Computed values

FeGdSi in P4/nmm, tetragonal by r2SCAN => heat of formation -0.52 eV per atom